| Crystal | Symmetry | System | Functional | Remark | Result |
|---|---|---|---|---|---|
| LaY3C8 | Immm | - | TPSS | - | mean density of states in a window of roughly ±0.4 eV centred on E_F 0.289 states/eV per atom |
| FeNiPd7 | Fmm2, no. 42 | - | PBEsol | - | mean density of states in a window of roughly ±0.4 eV centred on E_F 1.025 states/eV per atom; spin polarisation in the vicinity of the Fermi level -30.53 %; G_Hill 74.67 GPa; isotropic Young's modulus in the Voigt–Reuss–Hill (VRH) scheme 199.6 GPa; highest Γ-point phonon frequency of the simulation cell 235.0 cm-1; largest local magnetic moment (spin contribution) 3.278 μ_B |
| LaCu2Zn2 | Fmmm | - | HSE06 | doubtful: this method may have relaxed the cell to another structure than the given one | mean density of states in a window of roughly ±0.4 eV centred on E_F 0.524 states/eV per atom |
| AsGa3N2 | P3m1, no. 156 | (10-10) biaxial strain, ε = +2% | mBEEF | - | mean density of states in a window of roughly ±0.4 eV centred on E_F 0.093 states/eV per atom |
| Al5GaN5Sb | P3m1, no. 156 | - | r2SCAN | - | mean density of states in a window of roughly ±0.4 eV centred on E_F 0.086 states/eV per atom |
| Hg3Mn5S8 | P3m1, no. 156 | - | PBEsol | not the ground state | mean density of states in a window of roughly ±0.4 eV centred on E_F 0.265 states/eV per atom; spin polarisation in the vicinity of the Fermi level -58.46 %; largest local magnetic moment (spin contribution) 4.300 μ_B |
| NbSSe | P3m1, no. 156 | - | MS-B86bl | - | mean density of states in a window of roughly ±0.4 eV centred on E_F 0.698 states/eV per atom |
| Co6GaIn2Sc3 | C2/m, no. 12 | - | HSE06 | - | mean density of states in a window of roughly ±0.4 eV centred on E_F 0.220 states/eV per atom |
| Bi2S3SbSc6 | C2/m, no. 12 | +0.8% strain applied along the [010] axis | optB88-vdW | - | mean density of states in a window of roughly ±0.4 eV centred on E_F 0.522 states/eV per atom |
| Ag4Bi3InSb4 | Pm, no. 6 | - | OFR2 | doubtful: it relaxed to a cell whose proportions differ from the given one's by over 8% | mean density of states in a window of roughly ±0.4 eV centred on E_F 0.397 states/eV per atom |
| Ba4GePb2SiZn4 | Imm2, no. 44 | - | r2SCAN | - | mean density of states in a window of roughly ±0.4 eV centred on E_F 0.329 states/eV per atom; highest Γ-point phonon frequency of the simulation cell 230.6 cm-1; mixing energy relative to Ba2Zn2SiPb and Ba2Zn2GePb in the P-6m2 structure -0.211 meV/atom |
| S3Se2TeTi3 | Cm, no. 8 | - | r2SCAN+SOC | - | mean density of states in a window of roughly ±0.4 eV centred on E_F 0.343 states/eV per atom |
| Ga2N3ScZr6 | C2/m, no. 12 | - | optB86b-vdW | - | mean density of states in a window of roughly ±0.4 eV centred on E_F 0.770 states/eV per atom |
| Mo3Ti | Immm, no. 71 | - | r2SCAN+SOC | - | mean density of states in a window of roughly ±0.4 eV centred on E_F 0.777 states/eV per atom |
| HfMn3Ti2V6 | Immm, no. 71 | - | r2SCAN+rVV10 | - | mean density of states in a window of roughly ±0.4 eV centred on E_F 0.969 states/eV per atom; mixing energy relative to TiV2Mn and HfV2Mn in the Immm structure 4.062 meV/atom |
| Au4CaLi4Y3 | Cm, no. 8 | - | r2SCAN | - | mean density of states in a window of roughly ±0.4 eV centred on E_F 0.622 states/eV per atom; highest Γ-point phonon frequency of the simulation cell 410.1 cm-1; mixing energy relative to CaAuLi and YAuLi in the Imm2 structure -4.391 meV/atom |
| Ir2TiZn | P4/mmm, no. 123 | - | PBEsol | - | mean density of states in a window of roughly ±0.4 eV centred on E_F 0.189 states/eV per atom; G_Hill 91.53 GPa; isotropic Young's modulus in the Voigt–Reuss–Hill (VRH) scheme 244.8 GPa; highest Γ-point phonon frequency of the simulation cell 264.3 cm-1; ν_VRH 0.337; polycrystalline longitudinal sound velocity 5.008 km/s |
| NbS2 | Cm, no. 8 | - | LDA | - | mean density of states in a window of roughly ±0.4 eV centred on E_F 0.711 states/eV per atom |
| Al4Ir6TaV | I4/mmm, no. 139 | +1.2% strain applied along the [001] axis | vdW-DF-cx | - | mean density of states in a window of roughly ±0.4 eV centred on E_F 0.375 states/eV per atom |
| NbPd4Pt | P2/m, no. 10 | - | LDA | - | mean density of states in a window of roughly ±0.4 eV centred on E_F 0.718 states/eV per atom |
| HfPtZn | P21/m, no. 11 | - | LDA | - | mean density of states in a window of roughly ±0.4 eV centred on E_F 0.454 states/eV per atom |
| As5Nb6P | P-62m, no. 189 | - | WC | - | mean density of states in a window of roughly ±0.4 eV centred on E_F 0.321 states/eV per atom |
| Fe2La2RuSi6Y | C2/m, no. 12 | - | WC | - | mean density of states in a window of roughly ±0.4 eV centred on E_F 0.690 states/eV per atom |
| TmZn2 | Imma, no. 74 | - | r2SCAN | - | mean density of states in a window of roughly ±0.4 eV centred on E_F 1.073 states/eV per atom; spin polarisation in the vicinity of the Fermi level -50.10 %; largest local magnetic moment (spin contribution) 1.626 μ_B |